First-principles data

| crystal | system | functional | local magnetic moment in the atomic spheres of the Ge at 9.72 fs [Bohr magnetons] | local magnetic moment in the atomic spheres of the Ge at 20.49 fs [Bohr magnetons] | local magnetic moment in the atomic spheres of the Ge at 29.98 fs [Bohr magnetons] | local magnetic moment in the atomic spheres of the Ge at 41.74 fs [Bohr magnetons] | local magnetic moment in the atomic spheres of the Ge at 54.09 fs [Bohr magnetons] | local magnetic moment in the atomic spheres of the Ge at 65.04 fs [Bohr magnetons] |
|---|---|---|---|---|---|---|---|---|
| hydrogen-terminated germanium (111) surface with one H on each topmost atom | recoil ejection of Ge from the surface, Ge kicked along the outward surface normal with 11.12 eV, bonded by 4 Ge-Ge bonds, 2.34 Å beneath the topmost atom, 1.25 nm² supercell, T = 0 K, single trajectory | r2SCAN molecular dynamics | 0.00 | 0.00 | 0.22 | 0.06 | 0.01 | 0.02 |